GAM run on Hg₂CdS₂Se (space group R3m, #160), under biaxial strain of -1.5% in the (0001) plane finished: energy relative to the unstrained structure = 3.719 meV per atom, average of the two in-plane principal stresses (tension taken as positive) = -1.185 GPa
HSE run on Cr₂Au₂O₇ (space group C2/m, #12), fixed Ag₂Cr₂O₇ cell finished: computed direct band gap = 0.771 eV
r²SCAN run on NbHfCSb (space group P-3m1, #164) finished: E_form = -0.71 eV atom⁻¹
r²SCAN run on Ni₃PdTi₂HfP₄ (space group Pm, #6), at p = 4 GPa finished: DOS within ~0.4 eV of EF = 0.329 states/eV per atom
GFN1-xTB (tight binding) run on GeSi₈C (space group R3m, #160), -3% uniaxial deformation along [11-20] (remark: doubtful: this method may have relaxed the cell to another structure than the given one) finished: computed Eg = 0.00 eV
r²SCAN run on UNi4Al (space group F-43m), +3% biaxial strain in the (001) plane finished: crystallographic density Dx = 10.24 g/cm³, average nearest-neighbor distance = 2.504 Å, minimum distance from Al to its nearest neighbors = 2.748 Å, longest center-to-vertex distance in the Al coordination polyhedron = 2.977 Å, out-of-plane strain normal to (001) = -3.533 %
GGA-PBEsol run on BaNi3Si (space group P4/nmm) finished: DOS within ~0.2 eV of EF = 0.765 states/eV per atom, GH = 33.63 GPa, isotropic Young's modulus in the Voigt–Reuss–Hill (VRH) scheme = 90.42 GPa, elastic stiffness constant C11 = 111.0 GPa, elastic stiffness constant C12 = 83.78 GPa, elastic stiffness constant C13 = 84.11 GPa
r²SCAN run on Cu3AgNb4O12 (space group P1) finished: electron effective mass = 0.97 m_e
GGA-PBEsol run on InPbGaF6 (space group P312) finished: computed Eg = 3.27 eV
rigid-ion Morse (force field) run on SnTiBa₂O₆ (space group P4/mmm, #123) finished: atomic volume = 13.4 A^3/atom
HSE run on PbTa₈ (space group I4/mmm, #139) finished: atomic volume = 18.7 A^3/atom
PET-OMat-S (machine-learned potential) run on PtTi₂SiGe (space group Immm, #71) finished: GH = 78.56 GPa, isotropic Young's modulus in the Voigt–Reuss–Hill (VRH) scheme = 200.9 GPa, maximum zone-centre phonon frequency ω_max of the modelled cell = 465.4 cm⁻¹, energy per atom referenced to the Pmc21 atomic arrangement = -5.175 meV per atom, ν_VRH = 0.279, polycrystalline P-wave velocity = 5.517 km s⁻¹